Calculated properties

## amorphous In-Ga-Zn oxide (In:Ga:Zn = 4:1:1), O atom (neighbours Ga at 1.85 Å (which has 3 O), Ga at 1.85 Å (4 O), In at 2.24 Å (6 O); 2.82 Å from the defect) at interstitial H (charge -1; as H on metal; nearest metals Ga at 1.6 Å, In at 2.0 Å, In at 3.1 Å, In at 3.3 Å and In at 3.4 Å)
r²SCAN results
remark: such values missed their lab check; a learned potential made the glass; usually not the lowest form at this charge; includes a lasting rearrangement of the glass
¹⁷O NMR quadrupolar coupling parameter C_Q: 6.47 MHz
quadrupolar asymmetry parameter η_Q: 0.63

## polar orthorhombic (Pca21) ZrO2 with Sc on 12.5% of the cation sites and compensating vacancies on 3.12% of the O sites, (111) film at 0% biaxial strain, one quasi-random Zr28Sc4O62 cell, uniform polarization reversal with oxygen crossing the cation planes, through Pbcm
GGA-PBEsol results
remark: the same calculation in r2SCAN+rVV10 missed its lab check; the polar phase is strongly distorted; real films switch at far lower fields
forward intrinsic coercive field (maximum-slope estimate from the switching path): 18.4 MV/cm
intrinsic coercive field from the maximum slope of the switching path, backward: 16.9 MV/cm

## pre-reactive complex for gas-phase ligand exchange between HfH3I and AlH3 to form HfH4 and AlH2I, total electron spin 0
ωB97X-D3(BJ) results
molar entropy at 298 K and 1 bar referenced to the isolated reactants: -141.9 J/(mol K)
additional inter-reactant Hf–Al bond distance: 2.63 Å
MBO(Hf–Al) for the additional bond between reactants 1 and 2: 0.54
additional inter-reactant Hf–H bond distance: 2.07 Å
MBO(Hf–H) for the additional bond between reactants 1 and 2: 0.38
additional inter-reactant H–Al bond distance: 1.65 Å

## hexagonal wurtzite ZnO with 8.33% anion-site S doping, fully relaxed Zn48O44S4 supercell, single-domain
HSE results
remark: not checked against measurements
e33: 1.10 C m⁻²
e31: -0.52 C m⁻²
e15: -0.41 C m⁻²
thin-film piezoelectric stress constant e31,f (clamped): -1.02 C m⁻²

## Hf1 O2 [Pca21], C_O–C_O complex, charge -1, spin 1/2, on the O site with 4 Hf at a mean 2.18 Å and the O site with 4 Hf at a mean 2.18 Å, about C1 symmetry, nucleus: O with 4 Hf at 2.12 to 2.22 Å, 2.83 Å from the atom with the most spin
r2SCAN on HSE06 geometries results
remark: the electron may be partly the host's own; in a test radical the isotropic part was over 25% off the all-electron value
¹⁷O isotropic hyperfine coupling constant: -7.05 MHz
anisotropic ¹⁷O hyperfine coupling constant b (A∥ = a + 2b): -1.74 MHz

## SiO2 on Si0.5Ge0.5(001) strained to Si, O atom (bonded to 2 Si at 1.62 to 1.65 Å with an angle of 150°; 3.2 Å from the defect's centre; 0.7 Å into the amorphous SiO2 from the interface) at a Si dangling bond (backed by three O) (charge 0; spin moment 1 μB; 3.2 Å into the amorphous SiO2 from the interface) in a stack
PBEsol ΔSCF on HSE06 geometries results
remark: atoms' shifts narrowly missed their lab check; one small model of the interface; the alloy is an ordered stand-in
initial-state contribution to the O 1s core-level shift relative to the mean line position inside defect-free amorphous SiO2: 0.36 eV
final-state term in ΔE_B(O 1s), taking the interior mean of the defect-free amorphous SiO2 as zero: -1.01 eV

## TiN(100) surface with one N atom 2.1 Å below it replaced by Ti, optimized geometry has Ti off its nominal site
r2SCAN+rVV10 on rescaled rev-vdW-DF2 geometries results
remark: the same calculation in rev-vdW-DF2 missed its lab check on pure metals; metastable, as a structure with a displaced host atom lies over 1 eV lower
substitution energy of Ti for N, Ti from solid Ti, N returned to gaseous NH3 minus 3/2 H2: 9.58 eV

## gaseous Pb(OH), name: hydroxolead
binary-encounter-Bethe (BEB) theory on G0W0 levels//ωB97X-D3(BJ) results
remark: not checked against measurements; too low, as an outer core shell is left out
total electron-impact ionization cross section at 50 eV: 6.85 Å²
total electron-impact ionization cross section at 70 eV: 6.85 Å²
total electron-impact ionization cross section at 100 eV: 6.42 Å²
total electron-impact ionization cross section at 200 eV: 4.88 Å²
total electron-impact ionization cross section at 500 eV: 2.79 Å²
total electron-impact ionization cross section at 1000 eV: 1.67 Å²